DFT results

Ru₂Al₃ (space group I4/mmm), helium at an interstitial site, at 1 bar He, assuming no compound formation by DFT-r2SCAN (remark: not checked against measurements) → log10 of the solubility in He atoms per host atom (100 °C) -65.6, log10 of the solubility in He atoms per host atom (400 °C) -39.3, log10 of the solubility in He atoms per host atom (800 °C) -27.1